| formula | symmetry | method | density [g/cm³] | energy above competing phases [meV/atom] | cohesive energy [eV/atom] |
|---|---|---|---|---|---|
| PbRbAsO4 | No. 11 | r²SCAN+rVV10 | 5.78 | 6 | 4.28 |